When a single oxygen adatom on a bare RuO2(110) surface is calculated with rev-vdW-DF2, the shortest adatom–Ru bond length at the global-minimum site is 1.71 Å, the height above the topmost atom of the clean surface at the most stable adsorption site is 0.69 Å, the Bader charge in the most favourable adsorption site is -0.55 e and the Hirshfeld spin moment (absolute value) of the adsorbed atom at its global-minimum adsorption site is 0.05 μ_B.